Q: What does GGA-PBEsol give for the CoHfSi(010) surface (Pnma) (thickness t = 5.7 Å)?
A: The surface energy σ is 2.67 J m-2.